Compound & Space group & Case & Functional & Remark & Result \\
\hline
LuOI & P4/nmm & -2% (001) biaxial strain & PBE+D3(BJ) & - & lowest optical-branch frequency at the BZ center (negative for an imaginary mode) 55.48 cm^-1; orientationally averaged electronic relative permittivity ε_r,∞ 5.156; static refractive index n(0) averaged over directions 2.271; birefringence (n_e − n_o) -0.215 \\
ordered Ga₀.₂₅Al₀.₇₅P₀.₇₅As₀.₂₅ & Pmm2 & - & GFN1-xTB (tight binding) & - & volume 22 Å³/atom \\
GeSnS2Se2 & - & sheet, +2.4% uniaxial strain along a shortest lattice vector, other dimensions held & GLLB-SC & - & CBM effective mass 0.37 mₑ \\
Nb₃N₂O₃ & Cmc2₁ & - & WC & - & average DOS within approximately ±0.4 eV of the Fermi level 0.279 states/eV per atom \\
CuIn2GeO6 & P-6m2 & - & CHGNet 0.3.0 (machine-learned potential) & - & volume 12 Å³/atom \\
GePbCSn & P4̄m2 & -2.4% equibiaxial strain in (001), other strain components zero & PBE+D3(BJ) & doubtful & average DOS within approximately ±0.2 eV of the Fermi level 0.206 states/eV per atom; energy difference ΔE with respect to the unstrained lattice 12.73 meV per atom \\
ordered IrSi₀.₂₅Ge₀.₇₅ & I4mm & - & GGA-PBE & - & volume 15 Å³/atom \\
Zr6FeTe2 & P-62m & +0.75% shear strain between [0001] and [11-20] & GGA-PBEsol & - & computed E_gap 0.0 eV \\